Simulation summary

transition-state theory on r2SCAN+rVV10 (no better than guessing on published processes) run on Si(100)-(2×1), with one NH2 and one H on each dimer, and every NH2 on the same side of the row versus amorphous SiO2 with 4.1 OH per nm², initial uptake of tetrakis(ethylmethylamido)hafnium with no inhibitor, at 10 Pa precursor (remark: this method missed its lab check on sticking probabilities; first steps on ideal surfaces, not a film's selectivity; one patch of a glass that a learned potential made; the slab has a lower form; this approach missed its lab check on selectivity; uptake on SiO2 may be too high) finished: log10 of the uptake rate on nitrided Si over that on SiO2 (150 °C) = -1.3, log10 of the uptake rate on nitrided Si over that on SiO2 (250 °C) = -2.8, log10 of the uptake rate on nitrided Si over that on SiO2 (350 °C) = -3.7